Calculated properties

Pd2Pt8In [C2/m, monoclinic] was studied in r2SCAN, where its CIELAB lightness L* equals 88, its a* equals 0.00, its colour coordinate b* equals 4 and its CIELAB chroma C* equals 4.
Within r2SCAN, rocksalt zirconium monoarsenide is found to have a CIELAB lightness L* of 68, an a* of -3, a colour coordinate b* of -3 and a CIELAB chroma C* of 4.
Within r2SCAN, Pt2CuZn8 [Immm, orthorhombic] is found to have a CIELAB lightness L* of 84, an a* of 0.00, a colour coordinate b* of 8 and a CIELAB chroma C* of 8.
Within r2SCAN, Co5Zn2GaB2 [P4/mbm] is found to have a CIELAB lightness L* of 76, an a* of 2, a colour coordinate b* of 9 and a CIELAB chroma C* of 10.
ScPd4Ga2Al [R-3m] was studied in r2SCAN, where its CIELAB lightness L* equals 75, its a* equals -3, its colour coordinate b* equals 4 and its CIELAB chroma C* equals 5.
iron tetraboride [P6_3/mmc, hexagonal] was studied in r2SCAN, where its CIELAB lightness L* equals 73, its a* equals -2, its colour coordinate b* equals 8 and its CIELAB chroma C* equals 8.
Within r2SCAN, Hf2AgZn [P4mm] is found to have a CIELAB lightness L* of 79, an a* of -1, a colour coordinate b* of -3 and a CIELAB chroma C* of 3.
Mg2IrGe [P6_3/mmc, hexagonal] was studied in r2SCAN, where its CIELAB lightness L* equals 76, its a* equals 0.00, its colour coordinate b* equals 2 and its CIELAB chroma C* equals 2.
Within r2SCAN, PdGa6Al [C2/m, monoclinic] is found to have a CIELAB lightness L* of 88, an a* of 0.00, a colour coordinate b* of -1 and a CIELAB chroma C* of 1.
NiPd3 [I4/mmm, tetragonal] was studied in r2SCAN, where its CIELAB lightness L* equals 87, its a* equals 2, its colour coordinate b* equals 4 and its CIELAB chroma C* equals 4.
La4AuGaO [Cmcm] was studied in r2SCAN, where its CIELAB lightness L* equals 77, its a* equals 2, its colour coordinate b* equals 0.00 and its CIELAB chroma C* equals 2.
Er2Ni3B6 [Cmmm, orthorhombic] was studied in r2SCAN, where its CIELAB lightness L* equals 78, its a* equals 4, its colour coordinate b* equals 5 and its CIELAB chroma C* equals 6.